Relaxed structures from a DFT study of a Si vacancy near the interface of SiO2 on relaxed Si0.75Ge0.25(001)

They can include metastable forms and reference structures, such as a clean host or a free molecule. Learned potentials proposed many of the starting structures, and made any amorphous part.

A periodic cell (Ge48H8O144Si223, charge +2), relaxed in HSE06:
423
Lattice="10.9898 10.9898 0 -10.9898 10.9898 0 0.0872 0.6446 30.3031" pbc="T T T"
O -0.402 5.262 0.137
H -8.267 8.34 0.061
H 2.709 8.32 0.054
O -0.449 16.348 0.174
O -0.055 0.389 0.301
O -0.082 11.351 0.344
O -5.678 9.103 0.426
O -7.462 10.916 0.41
O 3.5 10.927 0.436
O 5.282 9.111 0.45
Ge -4.389 12.185 0.547
Ge 1.695 7.297 0.556
Ge 6.585 12.192 0.558
Ge 1.706 18.31 0.56
Si 4.679 4.705 0.723
Si 9.874 10.209 0.742
Si 4.677 15.7 0.725
Si 0.982 1.544 0.829
Si -4.414 6.247 0.752
Si -1.129 10.182 0.812
Si 0.945 12.522 0.849
Si -4.426 17.245 0.761
Si -1.495 4.354 0.913
Si -1.506 15.379 0.927
Si -5.218 8.223 1.735
Si 5.762 8.224 1.747
Si -8.249 11.375 1.806
Si 2.718 11.384 1.833
Si 2.859 5.688 1.906
Si -5.41 13.886 1.947
Si 2.856 16.688 1.904
Si 0.086 19.496 1.924
Si 0.098 8.485 1.956
Si 8.207 11.189 2.035
Si 5.574 13.892 1.957
Si -2.796 11.196 2.068
Si -0.155 2.961 2.193
Si -0.17 13.969 2.201
Si -2.784 5.646 2.292
Si -2.808 16.645 2.31
Si -6.796 7.108 3.238
Si 4.191 7.099 3.247
Si -9.464 9.82 3.238
Si 1.441 4.32 3.286
Si -4.049 9.658 3.288
Si 6.954 9.661 3.275
Si 1.525 9.816 3.271
Si -6.856 12.595 3.278
Si 4.13 12.601 3.291
Si 1.438 15.321 3.288
Si -1.32 18.146 3.333
Si -1.315 7.141 3.353
Si 9.52 12.537 3.474
Si -1.481 12.553 3.495
Si -4.088 15.132 3.494
Si 6.916 15.134 3.485
Ge -5.494 11.101 4.615
Ge 5.507 11.097 4.607
Si 2.791 2.956 4.683
Ge 5.481 5.644 4.703
Ge -5.499 5.651 4.687
Ge 0.05 5.68 4.69
Si 2.852 8.443 4.673
Si 8.327 8.449 4.747
Si -8.147 8.457 4.653
Ge -10.931 11.127 4.67
Ge 0.045 11.133 4.692
Si 2.787 13.958 4.687
Ge 0.04 16.691 4.681
Si -2.666 8.446 4.752
Si -2.718 2.89 4.892
Si -2.733 13.895 4.912
Ge 1.427 1.567 6.087
Si -1.31 4.295 6.137
Si 4.114 4.285 6.123
Ge -4.058 7.034 6.099
Ge 1.462 7.066 6.095
Si -6.842 9.783 6.087
Si -1.322 9.778 6.146
Si 4.169 9.775 6.089
Ge 6.871 12.46 6.148
Ge 1.421 12.576 6.097
Si -1.32 15.312 6.139
Si 4.122 15.289 6.113
Ge -4.053 18.025 6.098
Ge 1.45 18.085 6.08
Si -1.31 20.776 6.125
Ge -4.137 12.467 6.16
Si 0.046 2.923 7.496
Si -2.685 5.646 7.487
Si 2.788 5.642 7.514
Si -5.466 8.437 7.457
Si 0.043 8.399 7.496
Si 5.54 8.427 7.472
Si -8.188 11.149 7.474
Si -2.691 11.137 7.517
Si 2.803 11.143 7.451
Si 8.317 11.124 7.508
Si -5.511 13.907 7.499
Si 5.494 13.905 7.47
Si 0.041 13.956 7.499
Si -2.686 16.656 7.509
Si 2.788 16.669 7.48
Si 0.043 19.424 7.498
Si -1.328 1.548 8.843
Si -1.337 7.016 8.848
Si -6.84 7.071 8.813
Si 4.165 7.051 8.822
Si -9.549 9.78 8.847
Si -4.078 9.762 8.835
Si 1.448 9.758 8.816
Si 6.942 9.76 8.843
Si 4.123 12.546 8.811
Si -1.333 12.566 8.83
Si 6.93 15.242 8.806
Si -4.067 15.251 8.821
Si 1.429 4.241 8.869
Si -6.872 12.54 8.86
Si 1.426 15.314 8.851
Si -1.347 18.066 8.853
Ge 0 5.569 10.247
Si -8.172 8.433 10.22
Si -2.695 8.417 10.17
Si 2.802 8.395 10.201
Ge 0.052 11.141 10.181
Ge -5.467 11.16 10.227
Ge 5.514 11.15 10.178
Si -2.676 13.937 10.202
Si 2.793 13.928 10.175
Si 8.302 13.901 10.195
Ge -5.458 16.636 10.205
Ge 5.525 16.639 10.157
Si -2.692 19.424 10.242
Ge 0.051 22.136 10.249
Si -8.204 13.883 10.269
Ge 0.025 16.69 10.25
Si -1.342 9.752 11.545
Si 4.138 15.277 11.549
Ge -4.047 7.034 11.562
Ge 1.427 6.984 11.598
Si -6.835 9.765 11.631
Si 4.155 9.763 11.57
Ge -4.024 12.56 11.617
Ge 1.449 12.558 11.592
Ge 6.897 12.581 11.591
Si -6.835 15.257 11.603
Si -1.351 15.291 11.62
Ge -4.064 18.045 11.638
Si -1.355 20.784 11.642
Si -1.364 4.164 11.682
Ge -9.549 12.504 11.741
Ge 1.439 18.103 11.682
Si -2.707 5.628 12.95
Si -5.428 8.415 12.942
Si -0.016 8.366 12.898
Si 2.847 11.15 12.938
Si 2.763 5.553 13.002
Si 5.453 8.394 12.983
Si -2.635 11.126 12.951
Si 8.224 11.142 12.96
Si 0.018 13.913 12.951
Si -5.406 13.983 12.964
Si 5.516 13.999 12.954
Si 2.792 16.583 12.968
Si -2.657 16.683 13.023
Si -8.128 11.098 13.117
Si 0.014 19.498 13.092
Si -0.013 2.812 13.159
Si 1.387 9.751 14.139
Si 4.177 17.996 14.219
Si -1.325 6.944 14.292
Si 4.043 7.024 14.309
Si -3.97 9.709 14.275
Si 6.907 9.725 14.281
Si -6.671 12.552 14.31
Si -1.33 12.556 14.314
Si 4.244 12.561 14.279
Si 1.425 15.193 14.331
Si 6.847 15.392 14.342
Si 1.415 4.2 14.443
Si -4.078 15.381 14.356
Si -1.273 18.042 14.411
Si 9.451 12.449 14.484
Si 1.482 20.696 14.554
Si 2.637 8.405 15.589
Ge 0.071 11.103 15.607
Si -2.685 13.983 15.625
Ge 5.494 5.808 15.732
Si -2.637 8.339 15.655
Ge -5.214 11.158 15.661
Ge 5.641 11.171 15.691
Si -8.179 13.715 15.694
Si 2.766 13.769 15.678
Si 8.21 14.048 15.66
Si 2.893 19.214 15.712
Si -2.556 19.564 15.674
Ge 0.067 5.685 15.824
Ge 0.103 16.582 15.793
Ge 5.495 16.829 15.785
O -10.133 10.669 15.955
Ge 9.776 10.71 16.328
Si -8.85 11.576 16.749
Si -0.867 9.319 16.847
Ge -7.025 10.03 16.781
Ge 3.724 10.135 16.751
Si 1.976 11.788 16.838
Si 4.013 15.33 16.929
Si 0.868 7.671 16.978
Si -3.843 12.578 17.038
Si 6.889 12.758 17.021
Si -6.807 15.195 17.006
Si 6.951 7.266 17.081
Si 1.717 17.727 17.146
Ge -1.246 4.114 17.187
Si -4.072 7.25 17.182
Ge -1.194 15.036 17.183
H -0.276 2.998 17.608
H -0.202 13.967 17.649
O 2.767 16.378 17.854
O -3.352 17.048 17.914
O -2.597 12 17.954
O 3.216 5.047 18.065
O -3.437 6.084 18.107
O 6.277 8.218 18.224
H 3.934 9.751 18.208
Si -5.553 13.618 18.23
O -4.627 8.37 18.253
H -6.918 9.755 18.267
O 7.928 12.333 18.258
Si 5.231 13.796 18.254
O -1.256 9.775 18.385
O -9.179 11.655 18.37
O 1.769 11.717 18.507
O -6.702 12.475 18.541
O 1.132 18.38 18.549
O 1.097 7.575 18.623
Si 8.943 11.164 18.717
O 4.272 12.542 18.694
Si -2.245 5.388 18.945
Si -2.243 16.371 18.859
O 2.265 14.079 19.028
Si -2.116 10.95 19.084
O 7.981 9.941 19.167
O 0.86 5.095 19.311
Si -8.125 12.492 19.314
Si 2.218 15.614 19.298
O 2.251 2.973 19.372
Si 2.371 4.558 19.358
Si 2.807 12.601 19.37
O -1.304 17.603 19.418
O -1.235 6.552 19.467
O 0.693 16.031 19.46
Si 6.717 9.012 19.564
O 5.928 14.325 19.595
Si 0.367 6.592 19.683
Si -4.475 9.072 19.712
O -3.482 10.331 19.683
O -5.065 14.169 19.67
Si 0.272 17.583 19.703
O 9.899 11.603 19.963
O 5.367 9.747 20.119
O -2.957 15.667 20.126
O -2.928 4.695 20.245
O -5.931 9.603 20.219
O -1.222 11.697 20.215
O 3.086 15.975 20.562
O 3.045 5.079 20.712
Si -4.408 15.216 20.695
Si 6.568 15.279 20.709
O 3.985 7.556 20.77
O -3.934 8.034 20.836
O 7.207 8.075 20.796
O -7.849 12.01 20.812
O -5.387 16.488 20.824
O 5.579 16.552 20.818
O 2.931 12.383 20.946
O 3.752 18.435 20.867
O 0.776 6.925 21.2
O 0.726 17.944 21.192
Si 4.172 6.044 21.322
Si 4.426 9.035 21.262
Si 4.114 16.942 21.338
Si -6.777 8.895 21.413
Si 10.313 11.29 21.521
O 3.113 9.886 21.603
Si -0.725 11.293 21.71
O -0.983 20.717 21.762
O -8.09 9.693 21.862
O -1.167 9.758 21.882
O -10.105 11.503 21.862
O 0.865 11.331 21.969
Si -8.525 11.245 22.061
Si 2.468 11.299 22.066
O -4.23 14.457 22.09
O 6.616 14.462 22.076
Si -4.245 8.022 22.432
Si 6.862 8.146 22.388
O -5.729 8.659 22.638
O 5.4 8.836 22.553
O 9.442 12.156 22.567
Si 0.455 6.687 22.767
O -1.467 12.204 22.804
Si 0.43 17.657 22.767
O 4.024 5.994 22.921
O 3.933 16.76 22.919
O -4.151 6.516 22.972
O -4.072 17.645 22.969
O -0.867 7.521 23.109
O -0.054 16.165 23.149
O -0.883 18.502 23.101
Si -1.45 19.988 23.123
O -0.008 5.191 23.155
Si -1.574 8.94 23.202
O 7.934 9.043 23.185
O -3.18 8.888 23.259
O -7.982 11.694 23.505
O 2.992 11.616 23.552
Si -4.614 14.131 23.622
Si 6.325 14.074 23.61
O 1.755 18.001 23.628
O 1.758 7.067 23.651
O -5.938 13.236 23.735
O 4.975 13.231 23.761
Si 9.066 12.816 24.005
O 7.498 13.098 24.079
O -1.1 3.176 24.175
Si 3.127 6.392 24.212
Si -1.883 12.871 24.215
O -3.434 13.247 24.236
Si 3.094 17.285 24.215
Si -0.933 4.744 24.412
Si -3.914 5.848 24.427
O -1.001 14.184 24.419
O -4.794 15.542 24.399
Si -3.924 16.91 24.403
O -0.828 20.609 24.439
O -2.352 5.503 24.537
O -1.054 9.578 24.549
O 6.259 15.439 24.478
Si -0.932 15.776 24.467
O -2.384 16.473 24.542
Si -7.028 12.422 24.601
Si 3.922 12.386 24.638
O 2.834 5.073 25.082
O 3.941 7.435 25.135
O 2.763 16.009 25.123
O 3.957 18.329 25.086
O 9.37 11.898 25.285
O 3.007 13.438 25.438
O -7.928 13.488 25.4
O -4.463 6.902 25.531
O -1.649 11.911 25.479
O -4.468 17.949 25.526
O -6.346 11.433 25.701
O 4.631 11.429 25.741
Si -0.835 21.564 25.712
O -0.173 5.038 25.795
Si -0.928 10.523 25.814
O -0.163 16.212 25.808
O 0.656 10.722 26.035
O 0.716 21.867 26.004
Si 3.177 3.916 26.147
Si -5.841 7.499 26.183
Si 5.153 7.542 26.212
Si 3.138 14.857 26.182
O -5.753 9.053 26.625
O 5.242 9.081 26.699
O -6.373 15.096 26.851
O 4.585 15.074 26.861
Si -6.485 10.454 27.005
O -1.517 20.879 27.014
O -1.594 9.851 27.125
Si 4.481 10.469 27.056
O -8.064 10.211 27.242
O 2.9 10.234 27.293
O 2.17 3.934 27.387
Si -0.422 5.048 27.383
Si -9.491 10.911 27.413
Si 1.435 10.861 27.441
O 2.147 14.878 27.427
Si -0.421 16.103 27.392
O 4.878 6.626 27.514
O 4.861 17.6 27.502
O -1.919 5.56 27.734
O -1.913 16.622 27.749
O 1.404 12.409 27.834
O -9.425 12.439 27.866
O -0.281 14.57 27.944
O -0.23 3.542 27.992
O 0.636 6.102 28.03
Si -5.849 16.093 28.008
Si 5.122 16.078 28.008
O 6.681 15.689 28.149
O 0.665 17.089 28.09
O -4.289 15.71 28.156
Si 1.264 2.964 28.284
Si 1.178 13.928 28.275
O -5.933 11.057 28.427
O 0.617 10.005 28.54
O 5.033 11.09 28.465
Si -0.902 20.565 28.48
O 0.651 21.043 28.483
Si -0.94 9.528 28.565
Si -3.051 5.395 28.871
O -0.91 7.971 28.93
Si -3.042 16.418 28.88
O -0.875 19.013 28.866
Si 0.283 6.953 29.367
Si 0.282 17.989 29.382
O -3.603 6.782 29.546
O -6.563 15.935 29.453
O 4.418 15.934 29.458
O 9.276 10.357 29.635
H -3.574 13.379 29.632
H 7.369 13.377 29.622
O -3.601 17.798 29.562
O -1.744 10.303 29.726
O 1.523 14.017 29.843
O 1.604 3.063 29.854
O -2.447 4.451 30.059
Si -5.917 11.195 30.071
Si 5.049 11.208 30.107
O -2.432 15.464 30.057

A periodic cell (Ge48H8O144Si223, charge +1, net moment 1 μB), relaxed in HSE06:
423
Lattice="10.9898 10.9898 0 -10.9898 10.9898 0 0.0872 0.6446 30.3031" pbc="T T T"
H -8.257 8.324 0.061
H 2.728 8.351 0.075
O -0.374 16.245 0.143
O -0.402 5.317 0.168
O -0.055 0.357 0.339
O -0.07 11.352 0.336
O -5.684 9.112 0.44
O 5.292 9.11 0.438
O -7.464 10.929 0.411
O 3.51 10.927 0.425
Ge -4.379 12.189 0.549
Ge 6.6 12.183 0.544
Ge 1.719 7.324 0.577
Ge 1.722 18.291 0.566
Si 4.683 4.712 0.722
Si 4.697 15.706 0.738
Si 0.973 1.528 0.837
Si -4.408 6.266 0.778
Si -1.123 10.19 0.809
Si 9.877 10.187 0.801
Si -4.422 17.248 0.761
Si -1.489 4.381 0.921
Si 0.955 12.52 0.85
Si -1.49 15.354 0.911
Si 5.767 8.228 1.742
Si -5.219 8.233 1.75
Si -8.244 11.379 1.814
Si 2.73 11.381 1.825
Si 2.868 5.693 1.907
Si -5.4 13.89 1.94
Si 5.589 13.883 1.948
Si 2.871 16.677 1.915
Si 0.107 19.474 1.942
Si 0.102 8.492 1.954
Si -2.787 11.197 2.067
Si 8.204 11.191 2.054
Si -0.153 2.969 2.186
Si -0.167 13.954 2.204
Si -2.78 5.652 2.31
Si -2.781 16.643 2.286
Si -6.787 7.103 3.245
Si 4.203 7.101 3.242
Si -9.446 9.813 3.242
Si 1.451 4.321 3.281
Si -4.035 9.661 3.29
Si 6.953 9.655 3.28
Si 1.536 9.813 3.259
Si -6.841 12.596 3.275
Si 4.142 12.593 3.281
Si 1.445 15.307 3.285
Si -1.305 18.13 3.338
Si -1.3 7.145 3.354
Si -1.461 1.554 3.476
Si -1.469 12.54 3.496
Si -4.064 15.131 3.474
Si 6.925 15.124 3.482
Ge -5.479 11.101 4.611
Ge 5.508 11.091 4.608
Si 2.805 2.957 4.674
Ge -5.489 5.638 4.682
Ge 5.502 5.64 4.682
Ge 0.064 5.682 4.686
Si -8.134 8.448 4.656
Si -2.648 8.449 4.75
Si 2.858 8.441 4.662
Si 8.335 8.437 4.74
Ge -10.921 11.123 4.661
Ge 0.061 11.12 4.677
Si 2.795 13.941 4.679
Ge 0.051 16.671 4.681
Si -2.711 2.89 4.895
Si -2.722 13.886 4.899
Ge 1.444 1.562 6.072
Si -1.299 4.297 6.128
Si 4.138 4.284 6.107
Ge -4.038 7.023 6.077
Ge 1.478 7.068 6.089
Si -6.821 9.774 6.077
Si -1.298 9.78 6.14
Si 4.17 9.765 6.085
Ge 1.435 12.546 6.083
Ge 6.878 12.451 6.141
Si -1.308 15.289 6.132
Si 4.131 15.27 6.101
Ge -4.042 18.01 6.088
Ge 1.464 18.067 6.072
Si -1.299 20.764 6.111
Ge -4.118 12.46 6.154
Si -5.445 8.416 7.433
Si 0.062 2.922 7.471
Si 2.813 5.644 7.495
Si -2.668 5.652 7.477
Si 0.068 8.41 7.491
Si 5.545 8.412 7.454
Si -8.17 11.14 7.453
Si -2.673 11.129 7.512
Si 2.813 11.129 7.456
Si 8.326 11.112 7.49
Si -5.489 13.902 7.483
Si 0.047 13.908 7.474
Si 5.501 13.893 7.464
Si -2.678 16.632 7.492
Si 2.797 16.641 7.467
Si 0.053 19.405 7.479
Si -1.313 1.543 8.807
Si 1.448 4.245 8.832
Si -6.817 7.046 8.78
Si -1.321 7.038 8.827
Si 4.184 7.042 8.823
Si -4.055 9.736 8.81
Si 6.948 9.74 8.813
Si -9.53 9.761 8.813
Si 1.468 9.751 8.837
Si -6.846 12.531 8.829
Si 4.144 12.522 8.814
Si -1.329 12.555 8.844
Si -4.052 15.237 8.823
Si 1.44 15.245 8.806
Si 6.94 15.242 8.781
Si -1.334 18.032 8.823
Si -2.664 2.922 10.148
Ge 5.534 16.624 10.148
Ge 0.035 5.605 10.194
Si -2.689 8.406 10.176
Si 2.846 8.394 10.22
Ge -5.452 11.123 10.181
Ge 0.051 11.126 10.196
Ge 5.548 11.13 10.175
Si -8.182 13.882 10.216
Si -2.682 13.919 10.227
Si 2.808 13.897 10.175
Ge -5.439 16.624 10.206
Ge 0.019 16.588 10.171
Si -2.689 19.395 10.192
Si 2.833 19.383 10.172
Ge 0.066 22.123 10.196
Si 4.166 15.242 11.544
Ge 1.464 17.957 11.535
Si -1.336 4.22 11.591
Ge -4.046 7.016 11.565
Ge 1.454 6.985 11.597
Si -6.822 9.74 11.577
Si -1.356 9.75 11.567
Si 4.222 9.741 11.605
Ge -4.045 12.513 11.609
Ge 1.461 12.534 11.601
Ge 6.953 12.572 11.551
Si -6.834 15.244 11.583
Si -1.35 15.279 11.643
Ge -4.031 18.028 11.632
Si -1.334 20.739 11.556
Ge -9.525 12.508 11.659
Si -2.688 5.606 12.933
Si -5.443 8.397 12.929
Si -0.007 8.36 12.89
Si 2.879 11.128 12.938
Si 8.334 11.174 12.893
Si -5.467 13.909 12.94
Si 5.567 13.966 12.928
Si 2.801 16.541 12.945
Si 0.037 19.315 12.85
Si 0.046 2.913 13.005
Si 2.813 5.565 13.005
Si 5.573 8.398 13.036
Si -8.143 11.058 13.019
Si -2.664 11.114 12.993
Si 0.021 13.886 12.963
Si -2.653 16.687 13.065
Si 1.407 9.731 14.131
Si 4.152 17.982 14.207
Si 1.375 20.591 14.23
Si -1.328 6.947 14.276
Si 4.117 7.018 14.335
Si -4.035 9.704 14.308
Si 7.064 9.788 14.285
Si -6.78 12.516 14.315
Si -1.332 12.548 14.348
Si 4.289 12.54 14.259
Si 9.679 12.494 14.309
Si 1.436 15.161 14.335
Si -4.106 15.293 14.29
Si 6.916 15.318 14.343
Si 1.431 4.216 14.413
Si -1.226 18.082 14.419
Si -2.646 8.334 15.648
Si 2.658 8.378 15.577
Ge 0.099 11.09 15.61
Si 8.332 13.937 15.618
Si -2.749 13.961 15.633
Si 2.772 19.22 15.612
Si -2.121 19.956 15.611
Ge -0.22 21.746 15.617
Ge -5.363 11.118 15.69
Ge 5.703 11.164 15.661
Si -8.337 13.621 15.721
Si 2.81 13.742 15.658
Ge -5.603 16.524 15.681
Ge 5.514 16.788 15.726
Ge 0.067 5.685 15.795
Ge 0.106 16.559 15.789
Ge 3.783 10.106 16.691
Si -0.858 9.304 16.831
Ge -7.297 10.062 16.753
Si 2.035 11.758 16.815
Si -9.21 11.575 16.879
Si 4.117 15.244 16.905
Si 0.878 7.655 16.967
Si -3.926 12.539 17.027
Si 7.098 12.59 17.022
Si -6.938 15.061 17
Si -4.093 7.22 17.145
Si 1.752 17.67 17.134
Ge -1.224 4.099 17.159
Ge -1.406 15.225 17.177
H -0.227 3.036 17.634
Si 8.089 8.589 17.797
O 2.857 16.304 17.829
O -2.649 11.954 17.902
H -0.538 14.171 17.876
O 8.26 11.926 18.011
O -3.001 17.969 18.04
O 3.174 4.993 18.082
O -3.495 6.053 18.098
H 3.965 9.707 18.145
O -4.676 8.354 18.193
H -7.111 9.677 18.212
Si -5.627 13.563 18.249
Si 5.41 13.691 18.243
O 6.601 9.104 18.303
O -1.245 9.771 18.369
O -9.237 11.605 18.548
O 1.872 11.682 18.489
O 1.089 7.547 18.619
O 4.417 12.445 18.648
O 1.215 18.287 18.572
O 9.092 9.512 18.743
O -6.719 12.402 18.656
Si -2.309 16.736 18.834
Si -2.268 5.37 18.896
Si -2.142 10.931 19.042
O 2.454 14.014 19.054
O 0.79 5.063 19.272
Si 8.668 11.008 19.281
Si 2.96 12.512 19.346
Si 2.334 15.553 19.284
O 2.213 2.934 19.385
Si 2.296 4.514 19.357
O -1.278 6.563 19.4
Si -8.151 12.457 19.406
O 0.804 15.943 19.474
Si -4.516 9.057 19.648
O -3.494 10.293 19.647
O -5.13 14.224 19.643
O 5.935 14.293 19.639
Si 0.319 6.566 19.652
O -1.168 17.544 19.677
Si 0.415 17.495 19.772
Si 6.399 9.502 19.87
O -3.212 15.973 19.935
O -2.905 4.664 20.215
O -5.953 9.621 20.17
O 7.307 10.814 20.163
O -1.275 11.698 20.183
O 9.83 11.695 20.182
O 4.857 9.774 20.258
Si -4.536 15.347 20.618
O 3.18 15.959 20.551
Si 6.618 15.23 20.744
O 2.89 5.016 20.758
O -3.983 8.01 20.77
O 6.925 8.287 20.825
O -5.583 16.552 20.786
O 3.84 18.425 20.849
O 3.67 7.521 20.933
O -7.883 12.054 20.932
O 3.094 12.219 20.912
O 5.638 16.493 20.963
O 0.685 6.862 21.189
O 0.915 17.877 21.245
Si 3.983 6.001 21.378
Si -6.759 8.907 21.386
Si 4.153 16.938 21.37
Si 4.089 8.982 21.456
Si -0.724 11.373 21.673
Si 10.284 11.366 21.713
O -8.09 9.669 21.851
O -0.921 9.792 21.903
O 2.778 9.804 21.879
O 0.837 11.677 21.93
O -1.13 20.823 21.927
O -10.117 11.454 22.017
O -4.269 14.601 22.023
Si -8.531 11.208 22.136
Si 2.404 11.366 22.107
O 6.755 14.397 22.103
Si -4.212 8.101 22.377
Si 6.666 8.17 22.425
O -5.697 8.725 22.612
O 5.18 8.802 22.667
Si 0.37 6.643 22.755
O -1.578 12.19 22.758
O 9.494 12.298 22.758
Si 0.431 17.675 22.783
O 3.866 16.826 22.943
O -4.201 17.632 22.903
O 3.93 5.883 22.979
O -4.061 6.637 23.003
O -0.923 18.508 22.967
O -0.933 7.511 23.096
O -3.128 9.054 23.077
O -0.112 5.155 23.169
Si -1.521 8.989 23.158
O 7.79 8.977 23.245
O -0.066 16.184 23.159
Si -1.59 19.939 23.18
Si -4.674 14.177 23.534
O 1.676 7.014 23.645
O -7.956 11.601 23.585
O 2.963 11.739 23.566
Si 6.366 14.12 23.642
O -6.001 13.278 23.657
O 1.686 18.059 23.734
O 5.036 13.238 23.762
O -3.522 13.253 24.14
Si 3.032 6.348 24.246
Si -1.974 12.877 24.161
Si 9.095 12.871 24.215
O 7.547 13.258 24.283
Si -3.988 16.926 24.348
Si 3.056 17.352 24.253
Si -3.932 5.905 24.433
O -1.103 14.199 24.366
O -4.832 15.546 24.386
O 6.17 15.54 24.401
Si -0.993 15.79 24.436
O -1.003 3.171 24.514
Si -0.945 4.768 24.506
O -2.431 16.53 24.477
O -2.404 5.447 24.602
O -1.078 9.556 24.567
Si -7.007 12.43 24.601
Si 3.943 12.449 24.64
O -1.033 20.425 24.581
O 2.736 5.053 25.141
O 3.853 7.406 25.147
O 3.945 18.393 25.105
O 2.749 16.08 25.174
O 9.317 11.815 25.399
O -1.742 11.913 25.424
O -7.926 13.475 25.405
O 3.054 13.514 25.449
O -4.475 6.952 25.548
O 6.456 6.978 25.467
O -6.275 11.497 25.721
O 4.63 11.461 25.732
O -0.155 5.241 25.822
Si -0.979 10.553 25.796
O -0.227 16.193 25.789
Si -0.924 21.448 25.787
O 0.598 10.81 26.014
O 0.654 21.695 25.995
Si 3.151 3.893 26.171
Si 5.097 7.542 26.185
Si -5.851 7.552 26.199
Si 3.16 14.921 26.207
O -5.763 9.103 26.641
O 5.189 9.085 26.656
O -6.394 15.109 26.852
O 4.615 15.137 26.866
Si -6.478 10.514 27.013
Si 4.453 10.483 27.027
O -1.621 9.887 27.123
O -1.579 20.815 27.122
O -8.067 10.311 27.23
O 2.865 10.266 27.234
O 2.16 3.88 27.416
Si -0.407 5.145 27.405
Si -9.553 10.876 27.394
Si 1.411 10.911 27.404
Si -0.439 16.12 27.378
O 4.873 6.637 27.505
O 2.181 14.92 27.463
O 4.858 17.658 27.524
O -1.928 16.632 27.747
O -1.898 5.667 27.762
O -9.641 12.421 27.788
O 1.424 12.453 27.816
O -0.264 14.598 27.948
O -0.272 3.617 27.969
Si -5.86 16.105 28.003
Si 5.144 16.136 28.017
O 0.65 17.132 28.036
O 0.686 6.137 28.085
O -4.301 15.714 28.148
O 6.707 15.757 28.144
Si 1.18 2.946 28.264
Si 1.197 13.964 28.283
O -5.928 11.088 28.445
O 5.009 11.076 28.448
O 0.606 10.055 28.509
O 0.65 20.988 28.502
Si -0.944 9.563 28.553
Si -0.911 20.522 28.561
Si -3.034 5.457 28.883
O -0.885 8.01 28.931
Si -3.056 16.421 28.876
O -0.891 18.979 28.979
Si 0.303 7 29.402
Si 0.306 17.956 29.391
O -6.567 15.951 29.451
O 4.443 15.964 29.465
O -3.596 6.831 29.573
H -3.571 13.37 29.625
H 7.4 13.379 29.621
O -3.615 17.8 29.554
O -1.747 10.326 29.722
O 9.272 10.334 29.701
O 1.558 3.008 29.825
O 1.534 14.027 29.853
O -2.44 15.465 30.048
O -2.433 4.49 30.053
Si -5.913 11.207 30.087
Si 5.053 11.203 30.089
